Calculated properties

With r2SCAN+rVV10, we obtain for one W atom on free-standing graphene with a trivacancy (where it lands) (remark: this method missed its lab check) a distance from the sheet's mid-plane of 0.35 Å.

With r2SCAN+rVV10, we obtain for one Pd atom on free-standing pristine monolayer 1T-ZrS2 (at the transition state for passing through) a distance from the sheet's mid-plane of 0.00 Å, an electrons lost by Pd according to Bader charge analysis of -0.20 e, a Hirshfeld spin moment of Pd of 0.00 μ_B, a total spin moment of the cell of 0 μ_B, a minimum Pd–S separation of 2.37 Å and a minimum Pd–Zr separation of 2.50 Å.

Calculations on one Rh atom on free-standing single-layer h-BN with a one-ring hole of six atoms, mono-H-terminated at its 6 rim atoms (at its deepest site) with r2SCAN+rVV10 yield a distance from the sheet's mid-plane of 0.74 Å, an electrons lost by Rh according to Bader charge analysis of -0.04 e, a Hirshfeld spin moment of Rh of 0.83 μ_B, a total spin moment of the cell of 1 μ_B, a minimum Rh–H separation of 1.59 Å and a minimum Rh–B separation of 2.06 Å.

With r2SCAN+rVV10, we obtain for a single Fe adatom on freestanding graphene with a divacancy passivated by 4 H atoms, one per edge atom (at the transition state for passing through) a distance from the sheet's mid-plane of 0.87 Å, an electrons lost by Fe according to Bader charge analysis of 0.78 e, a Hirshfeld spin moment of Fe of 2.21 μ_B, a total spin moment of the cell of 2 μ_B, a minimum Fe–H separation of 1.72 Å and a minimum Fe–C separation of 1.93 Å.

Calculations on one Y atom on a perfect, vacancy-free 1H-MoSe₂ ML sheet (freestanding) (where it lands) with r2SCAN+rVV10 (remark: this method missed its lab check) yield a distance from the sheet's mid-plane of 3.59 Å.

Calculations on Sc/1H-TaS₂ free-standing monolayer with one S2 double vacancy, both S atoms of a column removed (one Sc atom) (where it lands) with rev-vdW-DF2 (remark: the same calculation in r2SCAN+rVV10 missed its lab check) yield a distance from the sheet's mid-plane of 2.33 Å.

Calculations on one Sc atom on free-standing single-layer h-BN from which one hexagonal ring of six atoms is removed (where it lands) with r2SCAN+rVV10 (remark: this method missed its lab check) yield a distance from the sheet's mid-plane of 0.00 Å.

Calculations on one Na atom on free-standing monolayer 1H-MoS2 with two S vacancies, one in each face and as close as they can be, at 2% biaxial tension (at the transition state for passing through) with r2SCAN+rVV10 yield a distance from the sheet's mid-plane of 0.00 Å, an electrons lost by Na according to Bader charge analysis of 0.74 e, a Hirshfeld spin moment of Na of 0.01 μ_B, a total spin moment of the cell of 1 μ_B, a minimum Na–Mo separation of 2.56 Å and an energy required to deform the sheet of 3.59 eV.

Calculations on free-standing monolayer 1H-MoS₂ with one Nb_Mo substitutional defect and one adsorbed Ag atom (at the transition state for passing through) with r2SCAN+rVV10 yield a distance from the sheet's mid-plane of 0.00 Å, an electrons lost by Ag according to Bader charge analysis of 0.14 e, a Hirshfeld spin moment of Ag of 0.00 μ_B, a total spin moment of the cell of 0 μ_B, a minimum Ag–S separation of 2.36 Å and a minimum Ag–Mo separation of 2.44 Å.

With r2SCAN+rVV10, we obtain for Li/1H-MoSe₂ free-standing monolayer with a four-Se vacancy cluster made of two adjacent empty columns (one Li atom) (where it lands) (remark: this method missed its lab check) a distance from the sheet's mid-plane of 2.34 Å.

Calculations on single Zr atom on freestanding pristine monolayer HfS₂ in the 1T phase (at its deepest site) with r2SCAN+rVV10 yield a distance from the sheet's mid-plane of 2.50 Å, an electrons lost by Zr according to Bader charge analysis of 1.46 e, a Hirshfeld spin moment of Zr of 0.61 μ_B, a total spin moment of the cell of 2 μ_B, a minimum Zr–S separation of 2.42 Å and a minimum Zr–Hf separation of 3.22 Å.

With r2SCAN+rVV10, we obtain for single Au atom on freestanding pristine monolayer InSe (at the transition state for passing through) a distance from the sheet's mid-plane of 2.79 Å, an electrons lost by Au according to Bader charge analysis of -0.27 e, a minimum Au–Se separation of 2.63 Å, a minimum Au–In separation of 2.75 Å and an energy required to deform the sheet of 0.77 eV.

With r2SCAN+rVV10, we obtain for one Al atom on free-standing single-layer 1H-MoS₂ with 2 S vacancies at nearest separation across the two faces, at +6% (tensile) biaxial strain (at its deepest site) a distance from the sheet's mid-plane of 1.18 Å, an electrons lost by Al according to Bader charge analysis of 1.31 e, a Hirshfeld spin moment of Al of 0.00 μ_B, a total spin moment of the cell of 1 μ_B and a minimum Al–Mo separation of 2.52 Å.

With rev-vdW-DF2, we obtain for one Hf atom on a perfect, vacancy-free 1H-NbS₂ ML sheet (freestanding) (at the transition state for passing through) a distance from the sheet's mid-plane of 0.62 Å, an electrons lost by Hf according to Bader charge analysis of 1.80 e, a Hirshfeld spin moment of Hf of 0.00 μ_B, a total spin moment of the cell of 0 μ_B, a minimum Hf–S separation of 2.38 Å and a minimum Hf–Nb separation of 2.84 Å.

Calculations on single Mo atom on freestanding pristine monolayer HfSe₂ in the 1T phase (where it lands) with r2SCAN+rVV10 (remark: this method missed its lab check) yield a distance from the sheet's mid-plane of 2.19 Å.

Calculations on lone cobalt adatom on suspended monolayer graphene with a subnanometre pore of one missing C6 ring, its 6 rim atoms replaced by nitrogen (where it lands) with r2SCAN+rVV10 (remark: this method missed its lab check) yield a distance from the sheet's mid-plane of 0.00 Å.

Calculations on single Sb atom on freestanding pristine monolayer PtSe₂ in the 1T phase (at the transition state for passing through) with r2SCAN+rVV10 yield a distance from the sheet's mid-plane of 1.03 Å, an electrons lost by Sb according to Bader charge analysis of 1.04 e, a Hirshfeld spin moment of Sb of 0.03 μ_B, a total spin moment of the cell of 1 μ_B, a minimum Sb–Pt separation of 2.51 Å and a minimum Sb–Se separation of 2.66 Å.

With r2SCAN+rVV10, we obtain for one Re atom on a perfect, vacancy-free 1H-WSe₂ ML sheet (freestanding) (at its deepest site) (remark: a lower state that displaces an atom of the sheet isn't counted) a distance from the sheet's mid-plane of 0.00 Å, an electrons lost by Re according to Bader charge analysis of 0.44 e, a Hirshfeld spin moment of Re of 0.56 μ_B, a total spin moment of the cell of 1 μ_B, a minimum Re–Se separation of 2.46 Å and a minimum Re–W separation of 2.49 Å.

Calculations on one Au atom on a perfect, vacancy-free 1H-MoTe₂ ML sheet (freestanding) (where it lands) with r2SCAN+rVV10 (remark: this method missed its lab check) yield a distance from the sheet's mid-plane of 3.78 Å.

Calculations on one Mn atom on free-standing monolayer h-BN with a single B vacancy, at 6% biaxial tension (where it lands) with r2SCAN+rVV10 (remark: this method missed its lab check) yield a distance from the sheet's mid-plane of 0.31 Å.

Calculations on one Pb atom on free-standing pristine monolayer 1H-NbS2 (at the transition state for passing through) with rev-vdW-DF2 yield a distance from the sheet's mid-plane of 0.82 Å, an electrons lost by Pb according to Bader charge analysis of 0.68 e, a Hirshfeld spin moment of Pb of 0.00 μ_B, a total spin moment of the cell of 0 μ_B, a minimum Pb–S separation of 2.41 Å and a minimum Pb–Nb separation of 2.70 Å.

With r2SCAN+rVV10, we obtain for one Au atom on free-standing pristine monolayer 1H-WSe2, at 4% biaxial tension (where it lands) (remark: this method missed its lab check) a distance from the sheet's mid-plane of 3.65 Å.

Calculations on Hf/1H-MoS₂ free-standing monolayer with a four-S vacancy cluster made of two adjacent empty columns (one Hf atom) (where it lands) with r2SCAN+rVV10 (remark: this method missed its lab check) yield a distance from the sheet's mid-plane of 1.84 Å.

With r2SCAN+rVV10, we obtain for one H atom on free-standing pristine monolayer h-BN (where it lands) a distance from the midplane of the sheet of 2.62 Å, an atoms-in-molecules (Bader) charge of the hydrogen atom of 0.00 e, a magnetic moment in the PAW sphere of H of 0.38 μB, a d_min(guest H–sheet N) of 2.99 Å, a d_min(guest H–sheet B) of 2.99 Å and a displacement of the most displaced sheet atom of 0.01 Å.